Q: What does SOGGA give for a sulfur substitutional on selenium in a sheet of CoSe (cobalt monoselenide) (1 in 18)?
A: The energy of substitution is -0.56 eV.

Task: estimate the MACE-MPA-0 (machine-learned potential) result for a substitutional tellurium atom in α-elemental tin (1 in 32).
Answer: energy of substitution 0.48 eV